Computed values

monoclinic HfO2(010) between TiN(001) electrodes with 7.5 more O per nm², interstitial N (in the electrode's outer plane; nearest its centre are N at 0.0 Å, N at 1.4 Å and Ti at 2.0 Å) in a stack by PBEsol on r²SCAN geometries (remark: atoms' shifts narrowly missed their lab check; one small model of the interface; includes a wider rearrangement of the stack) -> defect-induced N 1s core-level binding energy shift (initial-state approximation, single atom at 3.1 Å from the defect centre, higher-valued of 2 groups there) -0.15 eV, defect-induced Ti 2p core-level binding-energy shift without final-state effects, for an individual atom 3.1 Å from the defect centre -0.49 eV, defect-induced O 1s core-level binding-energy shift without final-state effects, for an individual atom 3.2 Å from the defect centre -0.26 eV, defect-induced Ti 2p core-level binding-energy shift without final-state effects, for an individual atom 3.2 Å from the defect centre 0.13 eV
SiO2 on Si3N4, Si dangling bond (backed by three N) with Al in place of the Si (charge -1; spin moment 1 μB; 2.1 Å into the amorphous Si3N4 from the interface; nearest its centre are Al at 0.0 Å, N at 1.8 Å and N at 1.9 Å) in a stack by PBEsol on HSE06 geometries (remark: atoms' shifts narrowly missed their lab check; one small model of the interface) -> defect-induced N 1s core-level binding-energy shift without final-state effects, for an individual atom 1.8 Å from the defect centre -1.45 eV, initial-state contribution to the defect-induced N 1s binding-energy shift ΔE_B, averaged over 2 atoms at a distance of 1.9 Å from the defect center -1.38 eV, defect-induced Si 2p core-level binding-energy shift without final-state effects, for an individual atom 2.9 Å from the defect centre -0.85 eV, defect-induced O 1s core-level binding-energy shift without final-state effects, for an individual atom 3.0 Å from the defect centre -0.48 eV, defect-induced Si 2p core-level binding-energy shift without final-state effects, for an individual atom 3.0 Å from the defect centre -0.84 eV, defect-induced chemical shift of the silicon 2p binding energy (initial state, one atom, 3rd highest value among 3 environments at 3.2 Å from the defect centre) -0.96 eV
Si3N4/Al0.25Ga0.75N system (polar Al0.25Ga0.75N orientations), N dangling bond (backed by two Si and one Al) with Se in place of the N (charge +1; spin moment 1 μB; 1.4 Å into the amorphous Si3N4 from the interface at the metal face (0001) of Al0.25Ga0.75N; nearest its centre are Se at 0.0 Å, Si at 2.3 Å and Si at 2.3 Å) in a stack by PBEsol on HSE06 geometries (remark: atoms' shifts narrowly missed their lab check; one small model of the interface; its carriers may lie in a trap of the stack's own) -> defect-induced N 1s core-level binding energy shift (initial-state approximation, single atom at 3.1 Å from the defect centre, higher-valued of 2 groups there) 0.41 eV, defect-induced initial-state N 1s binding-energy shift for one atom 3.2 Å from the defect center (lower-valued of 2 site types at that distance) 0.34 eV, defect-induced N 1s core-level binding energy shift (initial-state approximation, single atom at 3.2 Å from the defect centre, higher-valued of 2 groups there) 0.45 eV, defect-induced Si 2p core-level binding-energy shift without final-state effects, for an individual atom 3.3 Å from the defect centre 0.45 eV, defect-induced N 1s core-level binding-energy shift without final-state effects, for an individual atom 3.3 Å from the defect centre 0.47 eV, defect-induced chemical shift of the nitrogen 1s binding energy (initial state, one atom, 3rd highest value among 3 environments at 3.4 Å from the defect centre) 0.28 eV